PBEsol ΔSCF on r2SCAN+rVV10 geometries run on bare (110)-oriented molybdenum surface, Mo atom (bonded to 6 C, and to 4 Mo of the surface) of intact adsorbed Mo(C6H6)2, θ = 0.89 nm⁻² (remark: its lab check passed, but had no case like this; partly dissociated, with a bond stretched by over 18%; less sure for a transition metal in a compound) finished: Mo 3d5/2 binding energy (referenced to the Fermi level, calibrated to one measured line) = 227.52 eV, molybdenum 3d5/2 core-electron binding energy shift (ΔCEBE) from the same level in the substrate = -0.38 eV